At the ωB97M-V/SMD//B3LYP-D4 level, the first transition state in the aqueous cleavage of the Si-O bond of Si(C2H5)(OH)2-OSiH3 (a cluster model of a low-k film or a silane's monolayer) by HF with H3O⁺ (3 further explicit waters, etchant at 1 mol/L, its parts already together, associative path; at this point: Si-F forms and 3 H transfers) shows a Si–O(leaving group) Wiberg bond index of 0.76, an intrinsic atomic orbital partial charge on the central silicon atom of 1.81 e, an IAO partial charge of the leaving oxygen atom of -1.00 e and a forming-bond Si–F Wiberg index of 0.17.
At the ωB97M-V/SMD//B3LYP-D4 level, the second transition state in the aqueous cleavage of the Si-O bond of Si(OH)-O at a bridgehead of the cage Si(OSiH2O)3SiH (a cluster model of SiO2) by F⁻ (3 further explicit waters, etchant at 1 mol/L, associative path; at this point: Si-O breaks) shows a Si–O(leaving group) Wiberg bond index of 0.21, an intrinsic atomic orbital partial charge on the central silicon atom of 1.94 e and an IAO partial charge of the leaving oxygen atom of -1.03 e.
According to ωB97M-V/SMD//B3LYP-D4, the first intermediate in the aqueous cleavage of the Si-O bond of SiF3-OSi(OH)3 (a cluster model of SiO2) by H2PO4⁻ (3 further explicit waters, etchant at 1 mol/L, associative path; at this point: adduct) has a Si–O(leaving group) Wiberg bond index of 0.70, an intrinsic atomic orbital partial charge on the central silicon atom of 2.02 e and an IAO partial charge of the leaving oxygen atom of -1.03 e.
At the ωB97M-V/SMD//B3LYP-D4 level, the first intermediate of Si–O bond scission in Si(OSiH3)2F-OSiH3 (SiO2 cluster model) by aqueous NH2O⁻ (3 further explicit waters, etchant at 1 mol/L, associative path; at this point: adduct) shows a Si–O(leaving group) Wiberg bond index of 0.55, an intrinsic atomic orbital partial charge on the central silicon atom of 1.88 e and an IAO partial charge of the leaving oxygen atom of -1.01 e.
According to ωB97M-V/SMD//B3LYP-D4, the first intermediate in the aqueous cleavage of the Si-O bond of Si(OSiH3)(OH)2-OSiH3 (a cluster model of SiO2) by HF with HCl (3 further explicit waters, etchant at 1 mol/L, its parts already together, associative path; at this point: adduct) has a Si–O(leaving group) Wiberg bond index of 0.70, an intrinsic atomic orbital partial charge on the central silicon atom of 1.92 e, an IAO partial charge of the leaving oxygen atom of -1.02 e and a Wiberg bond index of the newly formed Si–F bond of 0.50.
According to ωB97M-V/SMD//B3LYP-D4, the first intermediate in the aqueous cleavage of the Si-O bond of Si(OSiH3)(OH)2-OSiH3 (a cluster model of SiO2) by water (helped by F⁻) (3 further explicit waters, etchant at 1 mol/L, associative path; at this point: adduct) has a Si–O(leaving group) Wiberg bond index of 0.68, an intrinsic atomic orbital partial charge on the central silicon atom of 1.87 e and an IAO partial charge of the leaving oxygen atom of -1.02 e.
According to ωB97M-V/SMD//B3LYP-D4, TS1 (aqueous Si–O cleavage by H2PO4⁻, Si(OSiH3)3-OH cluster model of SiO2) (3 further explicit waters, etchant at 1 mol/L, associative path; at this point: Si-O forms) has a Si–O(leaving group) Wiberg bond index of 0.70, an intrinsic atomic orbital partial charge on the central silicon atom of 1.87 e, an IAO partial charge of the leaving oxygen atom of -0.87 e and a forming-bond Si–O Wiberg index of 0.26.
According to ωB97M-V/SMD//B3LYP-D4, the third intermediate in the aqueous cleavage of the Si-O bond of SiF3-OSi(OH)F2 (a cluster model of SiO2) by HF with H3O⁺ (3 further explicit waters, etchant at 1 mol/L, its parts already together, associative path; at this point: adduct) has a Si–O(leaving group) Wiberg bond index of 0.30, an intrinsic atomic orbital partial charge on the central silicon atom of 2.02 e and an IAO partial charge of the leaving oxygen atom of -0.85 e.
At the ωB97M-V/SMD//B3LYP-D4 level, the solute SiF3-OAs(OH)2 in liquid H2O (unreacted, with the bond to be attacked shown as a dash) shows a Si–O(leaving group) Wiberg bond index of 0.85, an intrinsic atomic orbital partial charge on the central silicon atom of 2.10 e, an IAO partial charge of the leaving oxygen atom of -0.98 e, a highest occupied orbital eigenvalue ε_H of -10.450 eV and a lowest virtual orbital energy ε_L (possibly a diffuse state) of 0.777 eV.
According to ωB97M-V/SMD//B3LYP-D4, the second intermediate in the aqueous cleavage of the Si-O bond of SiF3-OSiF3 (a cluster model of SiO2) by HF2⁻ (3 further explicit waters, etchant at 1 mol/L, associative path; at this point: adduct) has a Si–O(leaving group) Wiberg bond index of 0.52, an intrinsic atomic orbital partial charge on the central silicon atom of 1.99 e and an IAO partial charge of the leaving oxygen atom of -1.04 e.
According to ωB97M-V/SMD//B3LYP-D4, the first intermediate in the aqueous cleavage of the Si-O bond of Si(OSiH3)F2-OSiH3 (a cluster model of SiO2) by HF with HCl (3 further explicit waters, etchant at 1 mol/L, its parts already together, associative path; at this point: adduct) has a Si–O(leaving group) Wiberg bond index of 0.64, an intrinsic atomic orbital partial charge on the central silicon atom of 2.00 e and an IAO partial charge of the leaving oxygen atom of -0.99 e.
According to ωB97M-V/SMD//B3LYP-D4, the third transition state in the aqueous cleavage of the Si-O bond of Si(OH)3-OSi(OH)3 (a cluster model of SiO2) by H2SO4 (3 further explicit waters, etchant at 1 mol/L, its parts already together, associative path; at this point: Si-O breaks) has a Si–O(leaving group) Wiberg bond index of 0.21, an intrinsic atomic orbital partial charge on the central silicon atom of 1.90 e and an IAO partial charge of the leaving oxygen atom of -0.88 e.
At the ωB97M-V/SMD//B3LYP-D4 level, the second intermediate in the aqueous cleavage of the Si-O bond of Si(NH2)(OH)2-OSiH3 (a cluster model of silicon oxynitride) by H3PO4 (3 further explicit waters, etchant at 1 mol/L, associative path; at this point: adduct) shows a Si–O(leaving group) Wiberg bond index of 0.42, an intrinsic atomic orbital partial charge on the central silicon atom of 1.87 e and an IAO partial charge of the leaving oxygen atom of -0.85 e.
At the ωB97M-V/SMD//B3LYP-D4 level, the first transition state in the aqueous cleavage of the Si-O bond of Si(OSiH3)3-OH (a cluster model of SiO2) by acid hydrolysis with H3O⁺ (3 further explicit waters, etchant at 1 mol/L, associative path; at this point: Si-O forms) shows a Si–O(leaving group) Wiberg bond index of 0.51, an intrinsic atomic orbital partial charge on the central silicon atom of 1.92 e, an IAO partial charge of the leaving oxygen atom of -0.72 e and a forming-bond Si–O Wiberg index of 0.20.
At the ωB97M-V/SMD//B3LYP-D4 level, the intermediate in the aqueous cleavage of the Si-O bond of Si(OH)-O at a corner of the cage Si4O6, whose other corners bear H (a cluster model of SiO2) by HF with H3O⁺ (3 further explicit waters, etchant at 1 mol/L, its parts already together, associative path; at this point: adduct) shows a Si–O(leaving group) Wiberg bond index of 0.65, an intrinsic atomic orbital partial charge on the central silicon atom of 1.91 e, an IAO partial charge of the leaving oxygen atom of -1.01 e and a Wiberg bond index of the newly formed Si–F bond of 0.49.